## niobium sulfide Nb2S5 (P2_1/m)
r2SCAN+rVV10 results
magnetization M: 0.00 μB/atom